PBEsol + Kubo-Greenwood run on cubic aluminum (space group Fm-3m, cubic), P randomly substituted for Al, c = 2.9/100 per lattice site, no phonons, direction-averaged (remark: not checked against measurements) finished: ρ_res = 5.9 μΩ-cm, residual resistivity per unit defect concentration = 2.0 μΩ cm per % of sites